Calculated properties

the aqueous cleavage of the Si-Br bond of Si(SiH3)3-Br (a cluster model of silicon after a halogen's etch) by HF, 1 further explicit water, etchant at 1 mol/L, associative path; ωB97M-V/SMD//B3LYP-D4 (remark: this method missed its lab check); Gibbs energy of activation at 25 °C taken as the largest increase from the reactants or any preceding minimum: 35.0 kJ/mol; log₁₀(k_TST/s⁻¹) per bond (25 °C, [etchant] = 1 M): 6.7; dilute-limit log k at 25 °C (k = second-order Eyring rate constant per bond in M⁻¹ s⁻¹): 6.7
the aqueous cleavage of the Si-N bond of SiH(OH)2-NHSiH3 (a cluster model of silicon nitride) by HF with HCl, 3 further explicit waters, etchant at 1 mol/L, its parts already together, associative path; PBE0-D3(BJ)/SMD//B3LYP-D4 (remark: this method missed its lab check; ωB97M-V's Si-N barriers are far below those from measured etch rates); Gibbs energy of activation at 25 °C taken as the largest increase from the reactants or any preceding minimum: 26.7 kJ/mol; log10 of the Eyring rate constant per bond (s⁻¹) at 25 °C and 1 M preassociated etchant: 8.1
W–O bond cleavage in WO2(OH)-OWO2OH (a cluster model of WO3) by HF in aqueous solution, no further explicit waters, etchant at 1 mol/L, a path on which the metal first binds the new group; ωB97M-V/C-PCM//B3LYP-D4 (remark: this method missed its lab check; the metal has fewer neighbors than in many solids, so may react far more easily than its film; the metal may hold too few waters; ωB97M-V's barriers on metals are below measured ones; forms with a further bridge, which can be much lower, were left out); Gibbs energy of activation at 25 °C taken as the largest increase from the reactants or any preceding minimum: 51.2 kJ/mol; log₁₀(k_TST/s⁻¹) per bond (25 °C, [etchant] = 1 M): 3.8
aqueous-phase hydrolysis of the Al-N linkage by water in the Al(OH)2(H2O)-NH2 cluster representing AlN, 3 further explicit waters, in pure water, hydrolysis; LC-ωPBE-D3(BJ)/SMD//B3LYP-D4 (remark: this method missed its lab check; the metal has fewer neighbors than in many solids, so may react far more easily than its film; the metal may hold too few waters; ωB97M-V's barriers on metals are below measured ones); Gibbs energy of activation at 25 °C taken as the largest increase from the reactants or any preceding minimum: 38.8 kJ/mol; log10 of the per-bond transition state theory rate in s⁻¹ at 25 °C in pure H2O: 6.0
H2F3⁻-mediated Si–N bond breaking in the Si(NHSiH3)(NH2)2-NHSiH3 cluster model of silicon nitride in water, 3 further explicit waters, etchant at 1 mol/L, associative path; PBE0-D3(BJ)/SMD//B3LYP-D4 (remark: this method missed its lab check; probably overstates the barrier, as another protonated group would leave first; ωB97M-V's Si-N barriers are far below those from measured etch rates); Gibbs energy of activation at 25 °C taken as the largest increase from the reactants or any preceding minimum: 46.5 kJ/mol; log₁₀(k_TST/s⁻¹) per bond (25 °C, [etchant] = 1 M): 4.6
hydrolysis of the Si-O bond of a Si(CH2CH2CF3)(CH3)2-OSiH3 model cluster (silylated oxide or low-k film) under acidic attack by H3O⁺ in aqueous solution, 3 further explicit waters, etchant at 1 mol/L, an alternative to the lowest path found, direct path with no adduct; ωB97M-V/C-PCM//B3LYP-D4 (remark: this method missed its lab check; probably too high, as the hydronium must stay beside the bond); Gibbs energy of activation at 25 °C taken as the largest increase from the reactants or any preceding minimum: 113.0 kJ/mol
the aqueous cleavage of the Si-P bond of SiH2(OH)-PH2 (a cluster model of phosphorus-doped silicon) by HF with H3O⁺, 3 further explicit waters, etchant at 1 mol/L, its parts already together, an alternative to the lowest path found, direct path with no adduct; PBE0-D3(BJ)/SMD//B3LYP-D4 (remark: this method missed its lab check; rough, as a constrained structure stands in for a saddle); Gibbs energy of activation at 25 °C taken as the largest increase from the reactants or any preceding minimum: 64.2 kJ/mol
HF2⁻-mediated Si–N bond breaking in the SiF3-NHSiH3 cluster model of silicon nitride in water, 1 further explicit water, etchant at 1 mol/L, associative path; ωB97M-V/SMD//B3LYP-D4 (remark: this method missed its lab check; with so few waters the barrier may be far off; ωB97M-V's Si-N barriers are far below those from measured etch rates); Gibbs energy of activation at 25 °C taken as the largest increase from the reactants or any preceding minimum: 34.6 kJ/mol; log₁₀(k_TST/s⁻¹) per bond (25 °C, [etchant] = 1 M): 6.7
aqueous hydrolytic cleavage of the B-O linkage of the anion [BF3-OSiH3]⁻ (model of BSG), 3 further explicit waters, in pure water, an alternative to the lowest path found, dissociative path; r²SCAN-D4/SMD//B3LYP-D4 (remark: this method missed its lab check; rough, as a constrained structure stands in for a saddle); Gibbs energy of activation at 25 °C taken as the largest increase from the reactants or any preceding minimum: 153.8 kJ/mol
wet-etch hydrolysis of the Si-N bond in the nitride cluster model Si(OH)3-N(SiH3)2 of silicon nitride by water with acetic acid help, 3 further explicit waters, etchant at 1 mol/L, an alternative to the lowest path found, associative path; ωB97M-V/SMD//B3LYP-D4 (remark: this method missed its lab check; ωB97M-V's Si-N barriers are far below those from measured etch rates); Gibbs energy of activation at 25 °C taken as the largest increase from the reactants or any preceding minimum: 82.7 kJ/mol
Si(OH)3–CH3 + H3O⁺(aq) (Si–C acid hydrolysis, low-k OSG cluster model), 4 further explicit waters, etchant at 1 mol/L, an alternative to the lowest path found, direct path with no adduct; DLPNO-CCSD(T)/CBS//B3LYP-D4 plus ωB97M-V/SMD solvation (remark: this method missed its lab check; probably too high, as the hydronium must stay beside the bond); Gibbs energy of activation at 25 °C taken as the largest increase from the reactants or any preceding minimum: 183.6 kJ/mol
the aqueous cleavage of the Sn-O bond of Sn(OH)3-OIn(OH)2(H2O) (a cluster model of an oxide of In, Ga, Zn or Sn, such as IGZO or ITO) by HF2⁻, 3 further explicit waters, etchant at 1 mol/L, a path on which the metal first binds the new group; LC-ωPBE-D3(BJ)/SMD//B3LYP-D4 (remark: this method missed its lab check; the metal has fewer neighbors than in many solids, so may react far more easily than its film; the metal may hold too few waters; ωB97M-V's barriers on metals are below measured ones; forms with a further bridge, which can be much lower, were left out); Gibbs energy of activation at 25 °C taken as the largest increase from the reactants or any preceding minimum: 69.5 kJ/mol; log₁₀(k_TST/s⁻¹) per bond (25 °C, [etchant] = 1 M): 0.6
aqueous-phase scission of the aluminum–nitrogen bond in Al(NH2)2(NH3)-NHAl(NH2)2(NH3) (a molecular model for AlN) by the F⁻ ion, 3 further explicit waters, etchant at 1 mol/L, a path on which the metal first binds the new group; LC-ωPBE-D3(BJ)/SMD//B3LYP-D4 (remark: this method missed its lab check; the metal has fewer neighbors than in many solids, so may react far more easily than its film; the metal may hold too few waters; ωB97M-V's barriers on metals are below measured ones; forms with a further bridge, which can be much lower, were left out); Gibbs energy of activation at 25 °C taken as the largest increase from the reactants or any preceding minimum: 62.9 kJ/mol; log₁₀(k_TST/s⁻¹) per bond (25 °C, [etchant] = 1 M): 1.8
W–O bond cleavage in WO2(OH)-OWO2OH (a cluster model of WO3) by HCl in aqueous solution, 3 further explicit waters, etchant at 1 mol/L, its parts already together, a path on which the metal first binds the new group; PBE0-D3(BJ)/SMD//B3LYP-D4 (remark: this method missed its lab check; the metal has fewer neighbors than in many solids, so may react far more easily than its film; the metal may hold too few waters; ωB97M-V's barriers on metals are below measured ones; forms with a further bridge, which can be much lower, were left out); Gibbs energy of activation at 25 °C taken as the largest increase from the reactants or any preceding minimum: 43.6 kJ/mol
scission of the Si–N bond of Si(NH2)2–NH in the SiNx ring cluster Si(NH2)2NH(SiH2NH)3 by HF accompanied by H3O⁺ in aqueous solution, 3 further explicit waters, etchant at 1 mol/L, its parts already together, associative path; LC-ωPBE-D3(BJ)/SMD//B3LYP-D4 (remark: this method missed its lab check; another path, with a much lower barrier, may be taken instead; ωB97M-V's Si-N barriers are far below those from measured etch rates); Gibbs energy of activation at 25 °C taken as the largest increase from the reactants or any preceding minimum: 51.5 kJ/mol; log10 of the Eyring rate constant per bond (s⁻¹) at 25 °C and 1 M preassociated etchant: 3.8
the aqueous cleavage of the Si-N bond of Si(NHSiH3)2(NH2)-NHSiH3 (a cluster model of silicon nitride) by HF with HCl, 3 further explicit waters, etchant at 1 mol/L, its parts already together, associative path; r²SCAN-D4/SMD//B3LYP-D4 (remark: this method missed its lab check; ωB97M-V's Si-N barriers are far below those from measured etch rates); Gibbs energy of activation at 25 °C taken as the largest increase from the reactants or any preceding minimum: 27.3 kJ/mol; log10 of the Eyring rate constant per bond (s⁻¹) at 25 °C and 1 M preassociated etchant: 8.0
aqueous oxidation of the Si-P bond of SiH2(OH)-PH2 (a cluster model of phosphorus-doped silicon) by H2O2 with F⁻, 3 further explicit waters, etchant at 1 mol/L, its parts already together, multistep oxidation; LC-ωPBE-D3(BJ)/SMD//B3LYP-D4 (remark: this method missed its lab check); Gibbs energy of activation at 25 °C taken as the largest increase from the reactants or any preceding minimum: 100.0 kJ/mol; log10 of the Eyring rate constant per bond (s⁻¹) at 25 °C and 1 M preassociated etchant: -4.7
Si–O bond cleavage in Si(OH)3-OSiH3 (a cluster model of SiO2) by H3PO4 in aqueous solution, no further explicit waters, etchant at 1 mol/L, associative path; ωB97M-V/SMD//B3LYP-D4 (remark: this method missed its lab check); Gibbs energy of activation at 25 °C taken as the largest increase from the reactants or any preceding minimum: 78.6 kJ/mol; log₁₀(k_TST/s⁻¹) per bond (25 °C, [etchant] = 1 M): -1.0; dilute-limit log k at 25 °C (k = second-order Eyring rate constant per bond in M⁻¹ s⁻¹): -1.0
Ge–H oxidation reaction between the germanium model cluster Ge(GeH3)2(OH)-H and H2O2 in water, 3 further explicit waters, etchant at 1 mol/L, an alternative to the lowest path found, multistep oxidation; LC-ωPBE-D3(BJ)/SMD//B3LYP-D4 (remark: this method missed its lab check; ωB97M-V's barriers for Ge and SiGe are far above those from measured etch rates); Gibbs energy of activation at 25 °C taken as the largest increase from the reactants or any preceding minimum: 179.4 kJ/mol
Si–O bond cleavage in Si(OH)3-OSi(OH)3 (a cluster model of SiO2) by HF in aqueous solution, 4 further explicit waters, etchant at 1 mol/L, an alternative to the lowest path found, associative path; LC-ωPBE-D3(BJ)/SMD//B3LYP-D4 (remark: this method missed its lab check); Gibbs energy of activation at 25 °C taken as the largest increase from the reactants or any preceding minimum: 67.9 kJ/mol
aqueous cleavage of the Si-Si bond of SiH(OSiH3)2-SiH3 (a cluster model of silicon's native oxide) by water (helped by H3PO4), 3 further explicit waters, etchant at 1 mol/L, associative path; LC-ωPBE-D3(BJ)/SMD//B3LYP-D4 (remark: this method missed its lab check); Gibbs energy of activation at 25 °C taken as the largest increase from the reactants or any preceding minimum: 119.3 kJ/mol; log₁₀(k_TST/s⁻¹) per bond (25 °C, [etchant] = 1 M): -8.1
Si(CH2CH2CF3)(CH3)2-OSiH3 cluster (model of a silylated oxide or low-k film) undergoing Si-O bond scission by water with H3PO4 assistance in aqueous solution, 3 further explicit waters, etchant at 1 mol/L, direct path with no adduct; LC-ωPBE-D3(BJ)/SMD//B3LYP-D4 (remark: this method missed its lab check); Gibbs energy of activation at 25 °C taken as the largest increase from the reactants or any preceding minimum: 104.2 kJ/mol; log₁₀(k_TST/s⁻¹) per bond (25 °C, [etchant] = 1 M): -5.5
the aqueous cleavage of the Zr-O bond of Zr(OH)3-OZr(OH)3 (a cluster model of ZrO2) by H3PO4, 4 further explicit waters, etchant at 1 mol/L, an alternative to the lowest path found, a path on which the metal first binds the new group; PBE0-D3(BJ)/SMD//B3LYP-D4 (remark: this method missed its lab check; the metal has fewer neighbors than in many solids, so may react far more easily than its film; the metal may hold too few waters; ωB97M-V's barriers on metals are below measured ones; forms with a further bridge, which can be much lower, were left out); Gibbs energy of activation at 25 °C taken as the largest increase from the reactants or any preceding minimum: 58.1 kJ/mol
breaking of the germanium–silicon bond of Ge(SiH3)3-SiH3, a cluster mimicking SiGe, by the F⁻ anion with the NH4⁺ cation in water, 3 further explicit waters, etchant at 1 mol/L, its parts already together, direct path with no adduct; r²SCAN-D4/SMD//B3LYP-D4 (remark: this method missed its lab check; a lower path may exist; ωB97M-V's barriers for Ge and SiGe are far above those from measured etch rates); Gibbs energy of activation at 25 °C taken as the largest increase from the reactants or any preceding minimum: 198.0 kJ/mol; log10 of the Eyring rate constant per bond (s⁻¹) at 25 °C and 1 M preassociated etchant: -21.9